First-principles data

TiFe$_{2}$In (P4/mmm, #123), spins up-up-down-down; DFT (LDA) (remark: doubtful: it includes the strain energy of another functional's geometry); total energy with respect to the ferromagnetically initialised state: 6.652 meV per Fe atom
ZrFeOs$_{2}$B$_{2}$ (Cmmm, #65), spins 120° spiral; DFT-PBEsol (remark: doubtful); total energy with respect to the ferromagnetically initialised state: 45.35 meV per Fe atom
CuFeCoSnGe (Pmma, #51), spins up-down-up-down; hybrid DFT (HSE06) (remark: doubtful); total energy with respect to the ferromagnetically initialised state: 185.6 meV per Fe atom
TiFeN (P4/nmm), spins 90° spiral; hybrid DFT (HSE06) (remark: doubtful); total energy with respect to the ferromagnetically initialised state: 409.0 meV per Fe atom
Ruddlesden-Popper Sr$_{2}$FeO$_{4}$, spins up-up-down-down; DFT-PBEsol (remark: doubtful); total energy with respect to the ferromagnetically initialised state: 89.02 meV per Fe atom
Zr2VFe3 (R-3m), spins 120° order; BLYP (remark: doubtful: it includes the strain energy of another functional's geometry); total energy with respect to the ferromagnetically initialised state: 39.41 meV per Fe atom